Within r²SCAN+rVV10, pseudomorphic copper on palladium (111) (remark: this method missed its lab check on wetting; the program warned about an electronic state; the slab's magnetism may be an artefact) is found to have a per-atom energy of deposited monolayer 1 relative to the unstrained bulk metal (negative if the film wets the substrate) of 0.02 eV, an energy change per atom on transferring metal from its unstrained bulk to monolayer 2 of 0.06 eV, an energy change per atom on transferring metal from its unstrained bulk to monolayer 3 of 0.13 eV, a change in surface energy on adding the first monolayer, relative to the bulk metal of 0.05 J m⁻², a per-atom atomization energy of the first adsorbed monolayer, to free atoms and the bare substrate of 4.11 eV and an energy per atom to bury the first monolayer beneath the top substrate layer of -0.24 eV.

Within r²SCAN+rVV10, pseudomorphic osmium on molybdenum (110) (remark: this method missed its lab check on wetting) is found to have a per-atom energy of deposited monolayer 1 relative to the unstrained bulk metal (negative if the film wets the substrate) of 0.32 eV, an energy change per atom on transferring metal from its unstrained bulk to monolayer 2 of 0.62 eV, an energy change per atom on transferring metal from its unstrained bulk to monolayer 3 of 0.44 eV, a change in surface energy on adding the first monolayer, relative to the bulk metal of 0.73 J m⁻², a per-atom atomization energy of the first adsorbed monolayer, to free atoms and the bare substrate of 8.24 eV and an energy per atom to bury the first monolayer beneath the top substrate layer of 0.31 eV.

Within r²SCAN+rVV10, an epitaxial Ru film lattice-matched in plane to fcc Co(111) (remark: this method missed its lab check on wetting) is found to have a per-atom energy of deposited monolayer 1 relative to the unstrained bulk metal (negative if the film wets the substrate) of 0.61 eV, an energy change per atom on transferring metal from its unstrained bulk to monolayer 2 of 0.63 eV, an energy change per atom on transferring metal from its unstrained bulk to monolayer 3 of 0.57 eV, a change in surface energy on adding the first monolayer, relative to the bulk metal of 1.84 J m⁻², a per-atom atomization energy of the first adsorbed monolayer, to free atoms and the bare substrate of 6.06 eV and an energy per atom to bury the first monolayer beneath the top substrate layer of 0.21 eV.

pseudomorphic Pt on monolayer WSe2 was studied in r²SCAN+rVV10 (remark: this method missed its lab check on wetting), where its per-atom energy of deposited monolayer 1 relative to the unstrained bulk metal (negative if the film wets the substrate) equals 2.55 eV, its energy change per atom on transferring metal from its unstrained bulk to monolayer 2 equals 0.36 eV, its energy change per atom on transferring metal from its unstrained bulk to monolayer 3 equals 0.12 eV, its change in surface energy on adding the first monolayer, relative to the bulk metal equals 4.33 J m⁻² and its per-atom atomization energy of the first adsorbed monolayer, to free atoms and the bare substrate equals 3.56 eV.

pseudomorphic titanium on palladium (111) was studied in DFT-PBEsol (remark: the same calculation in r2SCAN+rVV10 missed its lab check on wetting), where its per-atom energy of deposited monolayer 1 relative to the unstrained bulk metal (negative if the film wets the substrate) equals -0.30 eV, its energy change per atom on transferring metal from its unstrained bulk to monolayer 2 equals -0.08 eV, its energy change per atom on transferring metal from its unstrained bulk to monolayer 3 equals 0.13 eV, its change in surface energy on adding the first monolayer, relative to the bulk metal equals -0.73 J m⁻², its per-atom atomization energy of the first adsorbed monolayer, to free atoms and the bare substrate equals 6.12 eV and its energy per atom to bury the first monolayer beneath the top substrate layer equals -1.21 eV.

Within DFT-PBEsol, pseudomorphic vanadium on copper (111) (remark: the same calculation in r2SCAN+rVV10 missed its lab check on wetting) is found to have a per-atom energy of deposited monolayer 1 relative to the unstrained bulk metal (negative if the film wets the substrate) of 0.78 eV, an energy change per atom on transferring metal from its unstrained bulk to monolayer 2 of 0.06 eV, an energy change per atom on transferring metal from its unstrained bulk to monolayer 3 of 0.17 eV, a change in surface energy on adding the first monolayer, relative to the bulk metal of 2.26 J m⁻² and an energy per atom to bury the first monolayer beneath the top substrate layer of -0.35 eV.

Within DFT-PBEsol, pseudomorphic copper on silver (110) (remark: the same calculation in r2SCAN+rVV10 missed its lab check on wetting) is found to have a per-atom energy of deposited monolayer 1 relative to the unstrained bulk metal (negative if the film wets the substrate) of 0.48 eV, a change in surface energy on adding the first monolayer, relative to the bulk metal of 0.67 J m⁻², a per-atom atomization energy of the first adsorbed monolayer, to free atoms and the bare substrate of 3.59 eV and an energy per atom to bury the first monolayer beneath the top substrate layer of -0.03 eV.

Within r²SCAN+rVV10, pseudomorphic rhodium on copper (110) (remark: this method missed its lab check on wetting) is found to have a per-atom energy of deposited monolayer 1 relative to the unstrained bulk metal (negative if the film wets the substrate) of 0.60 eV, an energy change per atom on transferring metal from its unstrained bulk to monolayer 2 of 0.14 eV, an energy change per atom on transferring metal from its unstrained bulk to monolayer 3 of 0.26 eV, a change in surface energy on adding the first monolayer, relative to the bulk metal of 1.08 J m⁻², a per-atom atomization energy of the first adsorbed monolayer, to free atoms and the bare substrate of 5.18 eV and an energy per atom to bury the first monolayer beneath the top substrate layer of -0.37 eV.

Within RPBE, pseudomorphic rhenium on iridium (111) (remark: the same calculation in r2SCAN+rVV10 missed its lab check on wetting) is found to have a per-atom energy of deposited monolayer 1 relative to the unstrained bulk metal (negative if the film wets the substrate) of 0.14 eV, an energy change per atom on transferring metal from its unstrained bulk to monolayer 2 of -0.19 eV, an energy change per atom on transferring metal from its unstrained bulk to monolayer 3 of -0.04 eV, a change in surface energy on adding the first monolayer, relative to the bulk metal of 0.34 J m⁻², a per-atom atomization energy of the first adsorbed monolayer, to free atoms and the bare substrate of 6.90 eV and an energy per atom to bury the first monolayer beneath the top substrate layer of -0.77 eV.

Within RPBE, a coherently strained Ta film on bare TiC(100) (remark: the same calculation in r2SCAN+rVV10 missed its lab check on wetting) is found to have a per-atom energy of deposited monolayer 1 relative to the unstrained bulk metal (negative if the film wets the substrate) of 0.76 eV, an energy change per atom on transferring metal from its unstrained bulk to monolayer 2 of 0.19 eV, a change in surface energy on adding the first monolayer, relative to the bulk metal of 1.31 J m⁻² and a per-atom atomization energy of the first adsorbed monolayer, to free atoms and the bare substrate of 6.72 eV.

Within RPBE, pseudomorphic Ni on fcc Co(110) (remark: the same calculation in r2SCAN+rVV10 missed its lab check on wetting) is found to have a per-atom energy of deposited monolayer 1 relative to the unstrained bulk metal (negative if the film wets the substrate) of -0.12 eV, an energy change per atom on transferring metal from its unstrained bulk to monolayer 2 of 0.01 eV, an energy change per atom on transferring metal from its unstrained bulk to monolayer 3 of -0.01 eV, a change in surface energy on adding the first monolayer, relative to the bulk metal of -0.22 J m⁻², a per-atom atomization energy of the first adsorbed monolayer, to free atoms and the bare substrate of 4.25 eV and an energy per atom to bury the first monolayer beneath the top substrate layer of 0.10 eV.

Within r²SCAN+rVV10, pseudomorphic ruthenium on silver (110) (remark: this method missed its lab check on wetting) is found to have a per-atom energy of deposited monolayer 1 relative to the unstrained bulk metal (negative if the film wets the substrate) of 2.43 eV, a change in surface energy on adding the first monolayer, relative to the bulk metal of 3.31 J m⁻², a per-atom atomization energy of the first adsorbed monolayer, to free atoms and the bare substrate of 4.24 eV and an energy per atom to bury the first monolayer beneath the top substrate layer of -0.57 eV.

Within r²SCAN+rVV10, pseudomorphic Ag on Au(100) (remark: this method missed its lab check on wetting) is found to have a per-atom energy of deposited monolayer 1 relative to the unstrained bulk metal (negative if the film wets the substrate) of -0.10 eV, an energy change per atom on transferring metal from its unstrained bulk to monolayer 2 of -0.04 eV, an energy change per atom on transferring metal from its unstrained bulk to monolayer 3 of 0.01 eV, a change in surface energy on adding the first monolayer, relative to the bulk metal of -0.18 J m⁻², a per-atom atomization energy of the first adsorbed monolayer, to free atoms and the bare substrate of 3.27 eV and an energy per atom to bury the first monolayer beneath the top substrate layer of -0.13 eV.

pseudomorphic molybdenum on iron (100) was studied in RPBE (remark: the same calculation in r2SCAN+rVV10 missed its lab check on wetting), where its per-atom energy of deposited monolayer 1 relative to the unstrained bulk metal (negative if the film wets the substrate) equals 0.49 eV, its energy change per atom on transferring metal from its unstrained bulk to monolayer 2 equals 0.40 eV, its change in surface energy on adding the first monolayer, relative to the bulk metal equals 0.95 J m⁻², its per-atom atomization energy of the first adsorbed monolayer, to free atoms and the bare substrate equals 5.16 eV and its energy per atom to bury the first monolayer beneath the top substrate layer equals -0.02 eV.

Within RPBE, pseudomorphic silver on osmium (0001) (remark: the same calculation in r2SCAN+rVV10 missed its lab check on wetting) is found to have a per-atom energy of deposited monolayer 1 relative to the unstrained bulk metal (negative if the film wets the substrate) of -0.24 eV, an energy change per atom on transferring metal from its unstrained bulk to monolayer 2 of 0.06 eV, an energy change per atom on transferring metal from its unstrained bulk to monolayer 3 of 0.12 eV, a change in surface energy on adding the first monolayer, relative to the bulk metal of -0.59 J m⁻², a per-atom atomization energy of the first adsorbed monolayer, to free atoms and the bare substrate of 2.26 eV and an energy per atom to bury the first monolayer beneath the top substrate layer of 1.66 eV.

Within rev-vdW-DF2, pseudomorphic vanadium on platinum (100) (remark: the same calculation in r2SCAN+rVV10 missed its lab check on wetting) is found to have a per-atom energy of deposited monolayer 1 relative to the unstrained bulk metal (negative if the film wets the substrate) of -0.08 eV, a change in surface energy on adding the first monolayer, relative to the bulk metal of -0.17 J m⁻² and an energy per atom to bury the first monolayer beneath the top substrate layer of -1.79 eV.

pseudomorphic iridium on vanadium (110) was studied in DFT-PBEsol (remark: the same calculation in r2SCAN+rVV10 missed its lab check on wetting), where its per-atom energy of deposited monolayer 1 relative to the unstrained bulk metal (negative if the film wets the substrate) equals -0.56 eV, its energy change per atom on transferring metal from its unstrained bulk to monolayer 2 equals 0.65 eV, its energy change per atom on transferring metal from its unstrained bulk to monolayer 3 equals 0.46 eV, its change in surface energy on adding the first monolayer, relative to the bulk metal equals -1.44 J m⁻², its per-atom atomization energy of the first adsorbed monolayer, to free atoms and the bare substrate equals 8.93 eV and its energy per atom to bury the first monolayer beneath the top substrate layer equals 0.39 eV.

pseudomorphic Ru on Pd(100) was studied in r²SCAN+rVV10 (remark: this method missed its lab check on wetting; the slab's magnetism may be an artefact), where its per-atom energy of deposited monolayer 1 relative to the unstrained bulk metal (negative if the film wets the substrate) equals 1.08 eV, its energy change per atom on transferring metal from its unstrained bulk to monolayer 2 equals -0.13 eV, its energy change per atom on transferring metal from its unstrained bulk to monolayer 3 equals 0.37 eV, its change in surface energy on adding the first monolayer, relative to the bulk metal equals 2.29 J m⁻² and its per-atom atomization energy of the first adsorbed monolayer, to free atoms and the bare substrate equals 5.59 eV.

Within r²SCAN+rVV10, pseudomorphic rhodium on tungsten (110) (remark: this method missed its lab check on wetting) is found to have a per-atom energy of deposited monolayer 1 relative to the unstrained bulk metal (negative if the film wets the substrate) of -0.83 eV, an energy change per atom on transferring metal from its unstrained bulk to monolayer 2 of 0.46 eV, an energy change per atom on transferring metal from its unstrained bulk to monolayer 3 of 0.23 eV, a change in surface energy on adding the first monolayer, relative to the bulk metal of -1.87 J m⁻², a per-atom atomization energy of the first adsorbed monolayer, to free atoms and the bare substrate of 6.61 eV and an energy per atom to bury the first monolayer beneath the top substrate layer of 0.99 eV.

a coherently strained Zn film on bare ZrN(100) was studied in rev-vdW-DF2 (remark: the same calculation in r2SCAN+rVV10 missed its lab check on wetting), where its per-atom energy of deposited monolayer 1 relative to the unstrained bulk metal (negative if the film wets the substrate) equals 0.34 eV, its energy change per atom on transferring metal from its unstrained bulk to monolayer 2 equals 0.09 eV, its energy change per atom on transferring metal from its unstrained bulk to monolayer 3 equals 0.10 eV, its change in surface energy on adding the first monolayer, relative to the bulk metal equals 0.52 J m⁻² and its per-atom atomization energy of the first adsorbed monolayer, to free atoms and the bare substrate equals 0.76 eV.

pseudomorphic Zn on bare TiC(100) was studied in r²SCAN+rVV10 (remark: this method missed its lab check on wetting), where its per-atom energy of deposited monolayer 1 relative to the unstrained bulk metal (negative if the film wets the substrate) equals 0.13 eV, its energy change per atom on transferring metal from its unstrained bulk to monolayer 2 equals -0.10 eV, its energy change per atom on transferring metal from its unstrained bulk to monolayer 3 equals -0.03 eV, its change in surface energy on adding the first monolayer, relative to the bulk metal equals 0.23 J m⁻² and its per-atom atomization energy of the first adsorbed monolayer, to free atoms and the bare substrate equals 1.55 eV.

pseudomorphic tungsten on iridium (111) was studied in r²SCAN+rVV10 (remark: this method missed its lab check on wetting), where its per-atom energy of deposited monolayer 1 relative to the unstrained bulk metal (negative if the film wets the substrate) equals 0.19 eV, its energy change per atom on transferring metal from its unstrained bulk to monolayer 2 equals 0.42 eV, its energy change per atom on transferring metal from its unstrained bulk to monolayer 3 equals 0.51 eV, its change in surface energy on adding the first monolayer, relative to the bulk metal equals 0.49 J m⁻², its per-atom atomization energy of the first adsorbed monolayer, to free atoms and the bare substrate equals 8.16 eV and its energy per atom to bury the first monolayer beneath the top substrate layer equals -0.99 eV.

Within RPBE, pseudomorphic cobalt on palladium (110) (remark: the same calculation in r2SCAN+rVV10 missed its lab check on wetting; the program warned about an electronic state; the slab's magnetism may be an artefact) is found to have a per-atom energy of deposited monolayer 1 relative to the unstrained bulk metal (negative if the film wets the substrate) of 0.35 eV, a change in surface energy on adding the first monolayer, relative to the bulk metal of 0.51 J m⁻² and a per-atom atomization energy of the first adsorbed monolayer, to free atoms and the bare substrate of 4.00 eV.

pseudomorphic Nb on bare WC(0001), ending in W was studied in DFT-PBEsol (remark: the same calculation in r2SCAN+rVV10 missed its lab check on wetting), where its per-atom energy of deposited monolayer 1 relative to the unstrained bulk metal (negative if the film wets the substrate) equals -0.07 eV, its energy change per atom on transferring metal from its unstrained bulk to monolayer 2 equals 0.08 eV, its energy change per atom on transferring metal from its unstrained bulk to monolayer 3 equals 0.08 eV and its change in surface energy on adding the first monolayer, relative to the bulk metal equals -0.14 J m⁻².

Within RPBE, pseudomorphic tungsten on palladium (110) (remark: the same calculation in r2SCAN+rVV10 missed its lab check on wetting; the program warned about an electronic state; the slab's magnetism may be an artefact) is found to have a per-atom energy of deposited monolayer 1 relative to the unstrained bulk metal (negative if the film wets the substrate) of 1.31 eV, an energy change per atom on transferring metal from its unstrained bulk to monolayer 2 of 0.21 eV, an energy change per atom on transferring metal from its unstrained bulk to monolayer 3 of 0.39 eV, a change in surface energy on adding the first monolayer, relative to the bulk metal of 1.88 J m⁻² and a per-atom atomization energy of the first adsorbed monolayer, to free atoms and the bare substrate of 6.34 eV.

Within RPBE, a silver film strained to the in-plane lattice constant of bare, titanium-terminated TiN(111) (remark: the same calculation in r2SCAN+rVV10 missed its lab check on wetting; the slab's magnetism may be an artefact) is found to have a per-atom energy of deposited monolayer 1 relative to the unstrained bulk metal (negative if the film wets the substrate) of -0.62 eV, an energy change per atom on transferring metal from its unstrained bulk to monolayer 2 of -0.05 eV, an energy change per atom on transferring metal from its unstrained bulk to monolayer 3 of 0.03 eV, a change in surface energy on adding the first monolayer, relative to the bulk metal of -1.28 J m⁻² and a per-atom atomization energy of the first adsorbed monolayer, to free atoms and the bare substrate of 2.63 eV.

Within r²SCAN+rVV10, pseudomorphic Os on Pd(110) (remark: this method missed its lab check on wetting; the program warned about an electronic state; the slab's magnetism may be an artefact) is found to have a per-atom energy of deposited monolayer 1 relative to the unstrained bulk metal (negative if the film wets the substrate) of 1.89 eV, an energy change per atom on transferring metal from its unstrained bulk to monolayer 2 of -0.25 eV, an energy change per atom on transferring metal from its unstrained bulk to monolayer 3 of 0.36 eV, a change in surface energy on adding the first monolayer, relative to the bulk metal of 2.83 J m⁻², a per-atom atomization energy of the first adsorbed monolayer, to free atoms and the bare substrate of 6.67 eV and an energy per atom to bury the first monolayer beneath the top substrate layer of -0.86 eV.

pseudomorphic iridium on hafnium (0001) was studied in RPBE (remark: the same calculation in r2SCAN+rVV10 missed its lab check on wetting; the slab's magnetism may be an artefact), where its per-atom energy of deposited monolayer 1 relative to the unstrained bulk metal (negative if the film wets the substrate) equals -0.55 eV, its energy change per atom on transferring metal from its unstrained bulk to monolayer 2 equals 1.74 eV, its energy change per atom on transferring metal from its unstrained bulk to monolayer 3 equals 0.61 eV, its change in surface energy on adding the first monolayer, relative to the bulk metal equals -0.98 J m⁻², its per-atom atomization energy of the first adsorbed monolayer, to free atoms and the bare substrate equals 7.08 eV and its energy per atom to bury the first monolayer beneath the top substrate layer equals -0.32 eV.

Within RPBE, pseudomorphic iridium on aluminum (100) (remark: the same calculation in r2SCAN+rVV10 missed its lab check on wetting) is found to have a per-atom energy of deposited monolayer 1 relative to the unstrained bulk metal (negative if the film wets the substrate) of -0.27 eV, an energy change per atom on transferring metal from its unstrained bulk to monolayer 2 of 0.67 eV, an energy change per atom on transferring metal from its unstrained bulk to monolayer 3 of -0.10 eV, a change in surface energy on adding the first monolayer, relative to the bulk metal of -0.53 J m⁻², a per-atom atomization energy of the first adsorbed monolayer, to free atoms and the bare substrate of 6.80 eV and an energy per atom to bury the first monolayer beneath the top substrate layer of -1.28 eV.

pseudomorphic vanadium on tungsten (100) was studied in RPBE (remark: the same calculation in r2SCAN+rVV10 missed its lab check on wetting), where its per-atom energy of deposited monolayer 1 relative to the unstrained bulk metal (negative if the film wets the substrate) equals -0.87 eV, its energy change per atom on transferring metal from its unstrained bulk to monolayer 2 equals -0.06 eV, its energy change per atom on transferring metal from its unstrained bulk to monolayer 3 equals -0.11 eV, its change in surface energy on adding the first monolayer, relative to the bulk metal equals -1.37 J m⁻², its per-atom atomization energy of the first adsorbed monolayer, to free atoms and the bare substrate equals 5.70 eV and its energy per atom to bury the first monolayer beneath the top substrate layer equals 0.68 eV.

pseudomorphic Pd on clean cubic TaN(100) was studied in rev-vdW-DF2 (remark: the same calculation in r2SCAN+rVV10 missed its lab check on wetting; depends on the slab's thickness, as the crystal is unstable; includes a change of the substrate itself; a soft, vacancy-free slab, unlike the real crystal; the slab's layers can slide, which moves energies by 0.2 eV), where its per-atom energy of deposited monolayer 1 relative to the unstrained bulk metal (negative if the film wets the substrate) equals 0.12 eV, its change in surface energy on adding the first monolayer, relative to the bulk metal equals 0.19 J m⁻² and its per-atom atomization energy of the first adsorbed monolayer, to free atoms and the bare substrate equals 3.91 eV.

pseudomorphic copper on platinum (100) was studied in RPBE (remark: the same calculation in r2SCAN+rVV10 missed its lab check on wetting), where its per-atom energy of deposited monolayer 1 relative to the unstrained bulk metal (negative if the film wets the substrate) equals -0.35 eV, its energy change per atom on transferring metal from its unstrained bulk to monolayer 2 equals 0.04 eV, its energy change per atom on transferring metal from its unstrained bulk to monolayer 3 equals 0.01 eV, its change in surface energy on adding the first monolayer, relative to the bulk metal equals -0.70 J m⁻², its per-atom atomization energy of the first adsorbed monolayer, to free atoms and the bare substrate equals 3.39 eV and its energy per atom to bury the first monolayer beneath the top substrate layer equals 0.07 eV.